Computed values

Calculations on substitutional Rh (Rh(Si)) in Si (total magnetic moment 1 μB for q = 0 and 0 μB for q = -1) with DFT-HSE06 yield a mass-weighted displacement ΔQ between the charge states (0/-1) of 2.36 amu^½ Å and a largest displacement of an atom between the charge states (0/-1) of 0.15 Å.
Calculations on the vacancy-F pair (V(O)–F(O)) in baddeleyite-type HfO2 (3-fold Hf-coordinated O site (mean distance 2.08 Å) and 3-fold Hf-coordinated O site (mean distance 2.08 Å), total magnetic moment 1 μB for q = +2 and 0 μB for q = +1, metastable configuration for q = +1) with HISS (remark: the pair isn't bound at some charges) yield a mass-weighted displacement ΔQ between the charge states (+2/+1) of 3.43 amu^½ Å and a largest displacement of an atom between the charge states (+2/+1) of 0.16 Å.
Calculations on a Fe atom occupying a Si lattice site (Fe(Si)) in α-quartz SiO2 (total magnetic moment 5 μB for q = -1 and 4 μB for q = -2) with DD-r2SCAN yield a mass-weighted displacement ΔQ between the charge states (-1/-2) of 2.35 amu^½ Å and a largest displacement of an atom between the charge states (-1/-2) of 0.20 Å.
Calculations on a Pt atom occupying a Ga lattice site (Pt(Ga)) in GaN (total magnetic moment 2 μB for q = +1 and 3 μB for q = 0) with DFT-r2SCAN yield a mass-weighted displacement ΔQ between the charge states (+1/0) of 1.95 amu^½ Å and a largest displacement of an atom between the charge states (+1/0) of 0.16 Å.